At the r2SCAN+SOC level, BaSrPtBr (P2_1/m, no. 11) shows an average DOS within approximately ±0.2 eV of the Fermi level of 0.400 states/eV per atom.
According to PBEsol, FrPtF6 (R-3m, no. 166) ((0001) biaxial strain, ε = -1%) has an average DOS within approximately ±0.2 eV of the Fermi level of 1.602 states/eV per atom, an E_strain of 0.064 meV/atom and an average in-plane stress (tensile positive) of -0.169 GPa.